Pb₂SnSe₃ [I4/mmm] / GGA-PBEsol / G_H: 30.57 GPa / Hill-averaged Young's modulus: 77.23 GPa / elastic modulus C11: 93.26 GPa / elastic modulus C12: 57.71 GPa / elastic modulus C13: 11.55 GPa / elastic modulus C33: 140.8 GPa
ordered CdSe₀.₅Te₀.₅ [R3m] / PET-OMAD-S (machine-learned potential) / G_H: 13.74 GPa / Hill-averaged Young's modulus: 37.36 GPa / elastic modulus C11: 67.21 GPa / elastic modulus C12: 34.46 GPa / elastic modulus C13: 30.77 GPa / elastic modulus C33: 73.35 GPa
diamond-cubic Ge [Fd-3m], +1.5% biaxial strain in the (001) plane / GGA-PBEsol / G_H: 46.44 GPa / Hill-averaged Young's modulus: 111.6 GPa / strain energy: 3.667 meV/atom / avg. in-plane stress (+ = tension): 1.752 GPa / ν_H: 0.202 / polycrystalline P-wave velocity: 4.891 km/s; vs experimental value: Ge (Fd-3m): shear modulus = 54.5 GPa (isotropic aggregate from single-crystal data); unstrained Ge (Fd-3m): Young's modulus = 138 GPa, longitudinal speed of sound = 5400 m/s; unstrained Ge (diamond cubic, Fd-3m): Poisson's ratio = 0.278 (125 to 375 K)
TiTaAg₂ [P6̄m2] / PET-OMAD-S (machine-learned potential) / G_H: 39.62 GPa / Hill-averaged Young's modulus: 108.4 GPa / elastic modulus C11: 207.7 GPa / elastic modulus C12: 154.1 GPa / elastic modulus C13: 66.78 GPa / elastic modulus C33: 248.6 GPa
WSiC2 [P3m1] / PET-OMAD-S (machine-learned potential) / G_H: 71.03 GPa / Hill-averaged Young's modulus: 192.9 GPa / elastic modulus C11: 339.5 GPa / elastic modulus C12: 143.6 GPa / elastic modulus C13: 161.2 GPa / elastic modulus C33: 448.1 GPa
GaAl₂P₃ [I4̄m2] / PET-OMAD-S (machine-learned potential) / G_H: 43.33 GPa / Hill-averaged Young's modulus: 110.4 GPa / elastic modulus C11: 148.2 GPa / elastic modulus C12: 33.87 GPa / elastic modulus C13: 61.85 GPa / elastic modulus C33: 120.4 GPa
GeSi3 [Fmm2], +2% uniaxial strain along [100] / GGA-PBEsol / G_H: 39.86 GPa / Hill-averaged Young's modulus: 101.6 GPa / strain energy: 4.029 meV/atom / longitudinal stress in uniaxial tension (+) or compression (−): 2.862 GPa / ν_H: 0.274 / polycrystalline P-wave velocity: 6.580 km/s
delafossite CuAlO2 [R-3m], at 8 GPa / GGA-PBEsol / G_H: 84.37 GPa / Hill-averaged Young's modulus: 223.9 GPa / elastic modulus C11: 347.8 GPa / elastic modulus C12: 97.15 GPa / elastic modulus C13: 117.3 GPa
MoSb [P6̄m2] / PET-OMAD-S (machine-learned potential) / G_H: 73.75 GPa / Hill-averaged Young's modulus: 189.9 GPa / elastic modulus C11: 191.9 GPa / elastic modulus C12: 88.31 GPa / elastic modulus C13: 147.6 GPa / elastic modulus C33: 276.5 GPa
CaC2-type barium peroxide / PET-OMAD-S (machine-learned potential) / G_H: 39.10 GPa / Hill-averaged Young's modulus: 100.2 GPa / elastic modulus C11: 137.5 GPa / elastic modulus C12: 64.81 GPa / elastic modulus C13: 35.81 GPa / elastic modulus C33: 141.5 GPa
ferroelectric sodium nitrite / GGA-PBEsol / G_H: 11.73 GPa / Hill-averaged Young's modulus: 30.70 GPa / ν_H: 0.309 / polycrystalline P-wave velocity: 4.428 km/s / transverse elastic wave velocity in the polycrystal: 2.327 km/s
thallium bismuth sulfide (TlBiS₂) [R3̄m] / PET-OMAD-S (machine-learned potential) / G_H: 21.75 GPa / Hill-averaged Young's modulus: 55.84 GPa / elastic modulus C11: 77.82 GPa / elastic modulus C12: 23.85 GPa / elastic modulus C13: 31.89 GPa / elastic modulus C33: 57.88 GPa